Calculated properties

| formula | space group | system | theory | remark | result |
|---|---|---|---|---|---|
| LaCaNaF<sub>6</sub> | #143 | -3% biaxial strain in the (0001) plane, other dimensions held | r2SCAN+SOC | - | strain-induced change in total energy 13.83 meV per atom; ⟨σ<sub>∥</sub>⟩ (tension positive) -5.952 GPa |
| Cu<sub>2</sub>AgI<sub>4</sub> | #111 | +1.2% biaxial strain in the (001) plane | GFN1-xTB (tight binding) | - | strain-induced change in total energy 0.904 meV per atom; ⟨σ<sub>∥</sub>⟩ (tension positive) 0.334 GPa |
| PbO2 | C2/m | +2% uniaxial strain along [010] | HSE | - | strain-induced change in total energy 3.090 meV per atom; uniaxial stress (tension positive) 3.284 GPa |
| Mg<sub>2</sub>BaO<sub>3</sub> | #71 | -2.25% biaxial strain in the (010) plane, other dimensions held | rigid-ion Morse (force field) | - | strain-induced change in total energy 11.18 meV per atom; ⟨σ<sub>∥</sub>⟩ (tension positive) -6.377 GPa |
| Mg<sub>2</sub>SSe | #115 | +0.5% biaxial strain in the (100) plane | rSCAN | - | strain-induced change in total energy 0.327 meV per atom; ⟨σ<sub>∥</sub>⟩ (tension positive) 0.459 GPa |
| Pd<sub>2</sub>Ti<sub>2</sub>GeSi | #160 | +1.2% biaxial strain in the (0001) plane | GGA-PBEsol | - | strain-induced change in total energy 4.203 meV per atom; ⟨σ<sub>∥</sub>⟩ (tension positive) 3.321 GPa |
| Ga<sub>2</sub>Na<sub>2</sub>OSe<sub>3</sub> | #5 | -0.5% uniaxial strain along [010] | GGA-PBEsol | - | strain-induced change in total energy 0.072 meV per atom; uniaxial stress (tension positive) -0.205 GPa |
| In<sub>7</sub>PAs<sub>6</sub> | #160 | +2% uniaxial strain along [11-20] | r²SCAN | - | strain-induced change in total energy 2.695 meV per atom; uniaxial stress (tension positive) 1.523 GPa |
| K<sub>2</sub>TeBr<sub>4</sub>I<sub>2</sub> | #87 | +3% biaxial strain in the (001) plane, other dimensions held | PET-MAD-S 1.6 (machine-learned potential) | - | strain-induced change in total energy 4.310 meV per atom; ⟨σ<sub>∥</sub>⟩ (tension positive) 0.548 GPa |
| AlGaSc<sub>3</sub>N<sub>5</sub> | #160 | +3% uniaxial strain along [0001], other dimensions held | PET-OMat-S (machine-learned potential) | - | strain-induced change in total energy 10.56 meV per atom; uniaxial stress (tension positive) 8.382 GPa |
| InCuSSe | #24 | -2.25% uniaxial strain along [001] | vdW-DF3-opt2 | - | strain-induced change in total energy 1.513 meV per atom; uniaxial stress (tension positive) -0.828 GPa |
| zinc-blende InP | F-43m | -2% biaxial strain in the (110) plane | GGA-PBEsol | - | strain-induced change in total energy 8.323 meV per atom; ⟨σ<sub>∥</sub>⟩ (tension positive) -2.629 GPa |
| anatase TiO<sub>2</sub> | - | +0.75% uniaxial strain along [100] | r²SCAN | - | strain-induced change in total energy 0.484 meV per atom; uniaxial stress (tension positive) 1.820 GPa |
| Rb<sub>2</sub>TeO<sub>2</sub>F<sub>4</sub> | #87 | -0.8% uniaxial strain along [001] | DFT-LDA | - | strain-induced change in total energy 0.906 meV per atom; uniaxial stress (tension positive) -0.126 GPa |
| CdAlSiN3 | P21 | +1.5% biaxial strain in the (100) plane | r²SCAN | - | strain-induced change in total energy 6.065 meV per atom; ⟨σ<sub>∥</sub>⟩ (tension positive) 5.660 GPa |
| MoSi2-type AlAu<sub>2</sub> | #139 | +0.5% biaxial strain in the (001) plane | MACE-MPA-0 (machine-learned potential) | - | strain-induced change in total energy 0.209 meV per atom; ⟨σ<sub>∥</sub>⟩ (tension positive) 0.407 GPa |
| Mg3BN3 | P63/mmc | +0.5% biaxial strain in the (11-20) plane | r²SCAN | - | strain-induced change in total energy 0.327 meV per atom; ⟨σ<sub>∥</sub>⟩ (tension positive) 0.997 GPa |
| coesite (SiO2) | C2/c | +2.4% biaxial strain in the (100) plane | non-SCC DFTB (tight binding) | - | strain-induced change in total energy 8.318 meV per atom; ⟨σ<sub>∥</sub>⟩ (tension positive) 5.409 GPa |
| Al<sub>2</sub>InPAs<sub>2</sub> | #119 | -3% uniaxial strain along [110] | GGA-PBEsol | - | strain-induced change in total energy 4.273 meV per atom; uniaxial stress (tension positive) -1.845 GPa |
| NiCu<sub>3</sub>La<sub>6</sub> | #38 | +0.5% uniaxial strain along [010] | HSE | - | strain-induced change in total energy 0.082 meV per atom; uniaxial stress (tension positive) 0.244 GPa |
| SiC | Cmmm | +1.6% biaxial strain in the (001) plane | HSE06+D3(BJ) | - | strain-induced change in total energy 6.586 meV per atom; ⟨σ<sub>∥</sub>⟩ (tension positive) 4.637 GPa |
| F$_{6}$NaRu | R$\bar{3}$ | +0.5% isotropic strain within the (0001) plane | PET-OMat-S (machine-learned potential) | doubtful: it relaxed to a cell whose proportions differ from the given one's by over 8% | strain-induced change in total energy -0.014 meV per atom; ⟨σ<sub>∥</sub>⟩ (tension positive) 0.053 GPa |
| Zn<sub>3</sub>Hg<sub>2</sub>Cd<sub>3</sub>S<sub>8</sub> | #156 | -3% biaxial strain in the (0001) plane | PET-MAD-S 1.6+D3(BJ) (machine-learned potential) | - | strain-induced change in total energy 13.23 meV per atom; ⟨σ<sub>∥</sub>⟩ (tension positive) -3.184 GPa |
| Ga<sub>3</sub>In<sub>2</sub>P<sub>3</sub>As<sub>2</sub> | #160 | +1% biaxial strain in the (11-20) plane | r²SCAN | - | strain-induced change in total energy 2.239 meV per atom; ⟨σ<sub>∥</sub>⟩ (tension positive) 1.514 GPa |
| BiSbSeTe<sub>2</sub> | #10 | +1.5% uniaxial strain along [010], other dimensions held | rVV10 | - | strain-induced change in total energy 1.652 meV per atom; uniaxial stress (tension positive) 1.053 GPa |
| cubic ZrCaF<sub>6</sub> | - | +1.6% biaxial strain in the (001) plane | AM05 | - | strain-induced change in total energy 5.054 meV per atom; ⟨σ<sub>∥</sub>⟩ (tension positive) 2.455 GPa |
| Au | - | +1.5% biaxial strain in the (111) plane | SevenNet-0 (machine-learned potential) | - | strain-induced change in total energy 1.257 meV per atom; ⟨σ<sub>∥</sub>⟩ (tension positive) 0.772 GPa |
| In<sub>3</sub>CuSb<sub>2</sub>Te<sub>2</sub> | #115 | -3% uniaxial strain along [100], other dimensions held | r²SCAN | - | strain-induced change in total energy 7.802 meV per atom; uniaxial stress (tension positive) -2.604 GPa |
| Mg<sub>2</sub>SrP<sub>2</sub> | #164 | +0.8% uniaxial strain along [0001] | DFT-LDA | - | strain-induced change in total energy 0.420 meV per atom; uniaxial stress (tension positive) 0.763 GPa |
| AlGa<sub>2</sub>N<sub>3</sub> | #156 | +3% uniaxial strain along [0001], other dimensions held | vdW-DF3-opt1 | - | strain-induced change in total energy 11.93 meV per atom; uniaxial stress (tension positive) 11.36 GPa |
| AlGa<sub>4</sub>P<sub>3</sub>As<sub>2</sub> | #160 | +1.5% biaxial strain in the (10-10) plane | GFN1-xTB (tight binding) | - | strain-induced change in total energy 3.934 meV per atom; ⟨σ<sub>∥</sub>⟩ (tension positive) 1.814 GPa |
| Ba2CaZn3O3S3 | R3 | -1.5% biaxial strain in the (0001) plane | MACE-MPA-0 (machine-learned potential) | - | strain-induced change in total energy 3.185 meV per atom; ⟨σ<sub>∥</sub>⟩ (tension positive) -1.678 GPa |